Within r2SCAN + SOC, CB electrons in Zn3Sb4O6F6 (space group I-43m) is found to have a thermoelectric power at 600 K and a carrier density of 1e+18 cm⁻³ of -575 uV/K, a thermoelectric power at 600 K and a carrier density of 1e+19 cm⁻³ of -378 uV/K, a thermoelectric power at 600 K and a carrier density of 1e+20 cm⁻³ of -190 uV/K and a thermoelectric power at 600 K and a carrier density of 1e+21 cm⁻³ of -57 uV/K.
Within r2SCAN + SOC, CB electrons in Pb3Mg3(TeO6)(PO4)2 (space group P321) is found to have a thermoelectric power at 600 K and a carrier density of 1e+18 cm⁻³ of -519 uV/K, a thermoelectric power at 600 K and a carrier density of 1e+19 cm⁻³ of -322 uV/K, a thermoelectric power at 600 K and a carrier density of 1e+20 cm⁻³ of -143 uV/K and a thermoelectric power at 600 K and a carrier density of 1e+21 cm⁻³ of -28 uV/K.
Within r2SCAN + SOC, hole transport in Sr4Al6O12S (space group I-43m) (remark: The holes are so heavy that they may hop rather than move in bands, which the calculation assumes) is found to have a thermoelectric power at 600 K and a carrier density of 1e+18 cm⁻³ of 818 uV/K, a thermoelectric power at 600 K and a carrier density of 1e+19 cm⁻³ of 620 uV/K, a thermoelectric power at 600 K and a carrier density of 1e+20 cm⁻³ of 421 uV/K and a thermoelectric power at 600 K and a carrier density of 1e+21 cm⁻³ of 218 uV/K.
Hole transport in SmBi2O4Cl (space group P4/mmm) was studied in r2SCAN + SOC, where its thermoelectric power at 600 K and a carrier density of 1e+18 cm⁻³ equals 705 uV/K, its thermoelectric power at 600 K and a carrier density of 1e+19 cm⁻³ equals 507 uV/K, its thermoelectric power at 600 K and a carrier density of 1e+20 cm⁻³ equals 314 uV/K and its thermoelectric power at 600 K and a carrier density of 1e+21 cm⁻³ equals 151 uV/K.
Hole transport in MgPt(BO3)2 (space group R-3) was studied in HSE06 + SOC, where its thermoelectric power at 600 K and a carrier density of 1e+18 cm⁻³ equals 811 uV/K, its thermoelectric power at 600 K and a carrier density of 1e+19 cm⁻³ equals 613 uV/K, its thermoelectric power at 600 K and a carrier density of 1e+20 cm⁻³ equals 415 uV/K and its thermoelectric power at 600 K and a carrier density of 1e+21 cm⁻³ equals 218 uV/K.
Hole transport in AlSiP (space group R3m) was studied in r2SCAN + SOC, where its thermoelectric power at 600 K and a carrier density of 1e+18 cm⁻³ equals 594 uV/K, its thermoelectric power at 600 K and a carrier density of 1e+19 cm⁻³ equals 397 uV/K, its thermoelectric power at 600 K and a carrier density of 1e+20 cm⁻³ equals 207 uV/K and its thermoelectric power at 600 K and a carrier density of 1e+21 cm⁻³ equals 63 uV/K.
CB electrons in K2TiHF7 (space group P2_1/m) was studied in HSE06 + SOC (remark: The electrons are so heavy that they may hop rather than move in bands, which the calculation assumes), where its thermoelectric power at 600 K and a carrier density of 1e+18 cm⁻³ equals -929 uV/K, its thermoelectric power at 600 K and a carrier density of 1e+19 cm⁻³ equals -731 uV/K, its thermoelectric power at 600 K and a carrier density of 1e+20 cm⁻³ equals -532 uV/K and its thermoelectric power at 600 K and a carrier density of 1e+21 cm⁻³ equals -333 uV/K.
CB electrons in CaCu2S2 (calcium copper sulfide) (space group P-3m1) was studied in HSE06 + SOC, where its thermoelectric power at 600 K and a carrier density of 1e+18 cm⁻³ equals -397 uV/K, its thermoelectric power at 600 K and a carrier density of 1e+19 cm⁻³ equals -209 uV/K and its thermoelectric power at 600 K and a carrier density of 1e+20 cm⁻³ equals -81 uV/K.
Holes in Ca2AgSi3 (space group Fmmm) was studied in HSE06 + SOC, where its thermoelectric power at 600 K and a carrier density of 1e+18 cm⁻³ equals -6 uV/K, its thermoelectric power at 600 K and a carrier density of 1e+19 cm⁻³ equals -6 uV/K, its thermoelectric power at 600 K and a carrier density of 1e+20 cm⁻³ equals -6 uV/K and its thermoelectric power at 600 K and a carrier density of 1e+21 cm⁻³ equals -4 uV/K.
Hole transport in Cd2TeSe (space group R3m) was studied in r2SCAN + SOC (remark: The undoped crystal's own electrons and holes change the coefficient by 10 μV/K or more up to 10¹⁸ per cm³ at 600 K and up to 10¹⁹ at 900 K, and the second set's often at heavier doping and lower temperature too. Those values, of which some even have their sign reversed, hang on the gap, and on giving electrons and holes the same relaxation time. r2SCAN usually makes a gap too narrow. HSE06 gives these bands a gap of 0.77 eV), where its thermoelectric power at 600 K and a carrier density of 1e+18 cm⁻³ equals 428 uV/K, its thermoelectric power at 600 K and a carrier density of 1e+19 cm⁻³ equals 311 uV/K, its thermoelectric power at 600 K and a carrier density of 1e+20 cm⁻³ equals 149 uV/K and its thermoelectric power at 600 K and a carrier density of 1e+21 cm⁻³ equals 53 uV/K.
Hole transport in NaBeAs (sodium beryllium arsenide) (space group P6_3/mmc) was studied in HSE06 + SOC, where its thermoelectric power at 600 K and a carrier density of 1e+18 cm⁻³ equals 569 uV/K, its thermoelectric power at 600 K and a carrier density of 1e+19 cm⁻³ equals 374 uV/K, its thermoelectric power at 600 K and a carrier density of 1e+20 cm⁻³ equals 197 uV/K and its thermoelectric power at 600 K and a carrier density of 1e+21 cm⁻³ equals 85 uV/K.
Within HSE06 + SOC, electrons in K4BeAs2 (space group R-3m) is found to have a thermoelectric power at 600 K and a carrier density of 1e+18 cm⁻³ of -421 uV/K, a thermoelectric power at 600 K and a carrier density of 1e+19 cm⁻³ of -229 uV/K and a thermoelectric power at 600 K and a carrier density of 1e+20 cm⁻³ of -79 uV/K.